{"compound": "glassy InGaZnO4", "system": "Ga atom (bonded to 4 O; 3.90 Å from the defect) at an O vacancy holding one H (charge -1; as H on metal; the missing O was bonded to 2 Ga and 1 Zn; nearest metals Ga at 1.5 Å, Ga at 1.5 Å, Zn at 2.0 Å, Zn at 3.8 Å and In at 3.8 Å)", "method": "HSE06 on r²SCAN geometries", "remark": "such values missed their lab check; a learned potential made the glass; metals trap two of the electrons, and in HSE06 such forms are almost never as stable as charge +1", "⁷¹Ga quadrupole coupling constant (C_Q) [MHz]": -8.5}
{"compound": "ordered Hf0.5Zr0.5O2", "space_group": "#7", "system": "W–C defect pair (W(Hf)–C(O)), polar orthorhombic phase, Hf and Zr in alternate (001) planes, charge -1, spin 1/2, on the O site with 1 Hf and 2 Zr at a mean 2.11 Å, about C1 symmetry, nucleus: Zr with 7 O at 2.04 to 2.24 Å, 3.41 Å from the atom with the most spin", "method": "DD-PBE0 on HSE06 geometries", "remark": "hardly checked against measurements for such a metal; the isotropic part is numerically unsure by about 3 MHz; the isotropic part lacks core polarization", "isotropic component of the ⁹¹Zr hyperfine tensor [MHz]": -14.0}
{"compound": "amorphous In-Ga oxide (In:Ga = 1:1)", "system": "O atom (neighbours Ga at 1.90 Å (which has 5 O), Ga at 2.00 Å (5 O), In at 2.08 Å (6 O), In at 2.20 Å (6 O)), defect-free, quenched sample 6, 1 eV broadening, energy scale calibrated to ZnO's measured peak", "method": "r²SCAN with a full core hole", "remark": "such values missed their lab check; a learned potential made the glass", "leading-edge position of the O K-edge XAS at σ_abs = 0.25 Mb [eV]": 532.55, "centre of gravity of the oxygen K-edge X-ray absorption spectrum over 528–548 eV [eV]": 539.05, "E_peak (O K-edge XAS, peak 1 of 2) [eV]": 534.5, "O K-edge XAS peak position (peak 2 of 2) [eV]": 541.3}
{"compound": "potassium tantalate (KTaO3)", "space_group": "#221", "system": "cubic perovskite structure, in tension along [111], other stresses relaxed", "method": "r2SCAN", "remark": "run without spin, though a magnetic state lies lower at the highest stress; past the first instability in r2SCAN", "energy relative to the unstrained structure at 1% tensile strain [meV per atom]": 1.1, "energy relative to the unstrained structure at 2.5% tensile strain [meV per atom]": 6.7, "energy relative to the unstrained structure at 5% tensile strain [meV per atom]": 26.1, "energy relative to the unstrained structure at 7.5% tensile strain [meV per atom]": 57.5, "energy relative to the unstrained structure at 10% tensile strain [meV per atom]": 100.1, "energy relative to the unstrained structure at 12.5% tensile strain [meV per atom]": 153.3}
{"compound": "amorphous In-Ga-Zn-O (In:Ga:Zn = 3:2:1)", "system": "In atom (bonded to 5 O; 3.82 Å from the defect) at an O vacancy holding one H (charge +1; as H on metal; the missing O was bonded to 2 In and 1 Ga; nearest metals Ga at 1.8 Å, In at 2.2 Å, In at 2.3 Å, In at 3.6 Å and Ga at 3.7 Å)", "method": "LAK on r²SCAN geometries", "remark": "such values missed their lab check, which had only other elements; a learned potential made the glass", "nuclear quadrupole interaction constant C_Q(¹¹⁵In) [MHz]": 253}
{"compound": "the gas-phase protolysis CuI + CH3CH(CH3)OH → Cu(CH3CH(CH3)O) + HI", "method": "PW6B95-D3(BJ)//ωB97X-D3(BJ)", "remark": "the same calculation in ωB97M-V missed its lab check on transition metals' reaction enthalpies", "molar reaction enthalpy ΔrH at T = 298 K [kJ mol⁻¹]": 164.2}
{"compound": "adsorbate-free Rh(111)", "system": "band of the antisymmetric C-H stretch of CH3 bonded to Al and Rh (2 modes per cell) at the reacting site after the step AlMe3 → AlMe2* + Me*, 1.0 nm² cell", "method": "r²SCAN+rVV10", "remark": "the product may have lower forms", "mean bond length ⟨r⟩ of the stretching bonds [angstrom]": 1.099, "Cartesian force constant of the bonded pair projected onto the bond axis [eV/Å²]": 28.8}
{"compound": "H/Ge(111) at a coverage of one H on every top-layer Ge atom", "system": "etch step (*Ge)3GeH + NF2(g) → (*Ge)3Ge• + NHF2(g) (NF2• taking H), 1.25 nm² cell", "method": "transition-state theory on HSE06-D3(BJ)//r²SCAN+rVV10", "remark": "this method missed its lab check on barriers; semilocal DFT tends to lower or remove radicals' barriers", "log₁₀[r(1 Torr, 25 °C)/s⁻¹] for reaction from the gas phase (r per free site)": -1.9, "log₁₀[r(1 Torr, 250 °C)/s⁻¹] for reaction from the gas phase (r per free site)": 0.1, "log₁₀[r(1 Torr, 600 °C)/s⁻¹] for reaction from the gas phase (r per free site)": 1.3}
{"compound": "(100)-oriented aluminum with 0.8 × 10¹⁴ oxygen atoms/cm² added to its bare surface", "system": "recoil ejection of O from the surface, kick along the outward normal to the O atom, which has 3 O-Al bonds to the surface and is outermost, 1.27 nm² cell at 0 K, one trajectory after a recoil of 9.129 eV", "method": "r²SCAN molecular dynamics", "local moment μ_O (within atomic spheres, t = 5.24 fs) [Bohr magnetons]": 0.00, "local moment μ_O (within atomic spheres, t = 11.12 fs) [Bohr magnetons]": 0.00, "local moment μ_O (within atomic spheres, t = 17.1 fs) [Bohr magnetons]": 0.68, "local moment μ_O (within atomic spheres, t = 26.12 fs) [Bohr magnetons]": 1.05, "local moment μ_O (within atomic spheres, t = 36.97 fs) [Bohr magnetons]": 1.18, "local moment μ_O (within atomic spheres, t = 47.34 fs) [Bohr magnetons]": 1.25}
{"compound": "gas-phase ligand exchange AlH(CH3CH(CH3)O)(CH3) + BH3 → AlH2(CH3CH(CH3)O) + BH2CH3", "method": "ωB97X-D3(BJ)", "Al-H distance (new bond, first product) [angstrom]": 1.58, "MBO(Al–H) for the new bond in the first product": 0.96, "partial atomic charge (Hirshfeld) on Al in product 1 [e]": 0.55, "B-C bond length in the second product (bond formed by the reaction) [angstrom]": 1.56, "Mayer bond order (MBO) of the newly formed B–C bond in the second product": 1.16, "Hirshfeld (stockholder) charge on the second product's B atom [e]": 0.18}
{"compound": "ferroelectric o-phase (Pca21) Hf0.5Zr0.5O2 (001) layer between two grounded O-terminated RuO2 (100) contacts", "system": "8 cation planes thick, ordered alloy, rutile RuO2 strained to fit the film, abrupt single-domain model, polarization counted from cubic fluorite, with 1/2 O removed and 1/2 F added for each outermost cation at its top interface, polarized away from the top interface", "method": "PBEsol with a finer k-mesh on r²SCAN+rVV10 geometries", "remark": "the same calculation in HSE06 missed its lab check; sensitive to spin", "electron SBH at the interface on the tail side of the polarization vector [eV]": 2.70, "electron Schottky barrier height with polarization pointing toward the interface [eV]": 1.67, "depth of the valence-band maximum below the electrode Fermi level (P away from the interface) [eV]": 1.32, "hole barrier Φh at the interface with positive bound polarization charge [eV]": 2.35}
{"compound": "adsorbate-free Ru(0001)", "system": "band of the skeletal bend at C bonded to Ni, O and Ru (mixed with the skeletal bend at Ni bonded to three C and three Ru; the lower in wavenumber of 2 such; one mode per cell) at the reacting site after the step Ni(CO)4 → Ni(CO)3* + CO*, 1.0 nm² cell", "method": "rev-vdW-DF2", "remark": "not checked against measurements; the product may have lower forms", "IR band intensity per simulation cell (electric field along the surface normal) [km/mol]": 0.0}